Calculated properties

HSE06 hybrid DFT predicts that NiAg3 intermetallic (Pm-3m) has a formation energy of 0.23 eV/atom.
PET-MAD-S 1.6 (machine-learned potential) gives NaMg4As3 (R-3m) a formation energy of -0.79 eV/atom.
r2SCAN meta-GGA gives PtMnSe4 (platinum manganese selenide) (P2/m) (remark: not the ground state; doubtful: it includes the strain energy of another functional's geometry) a formation energy of -0.54 eV/atom.
r2SCAN meta-GGA gives SnCd3Te4 (I-42m) a formation energy of -0.38 eV/atom.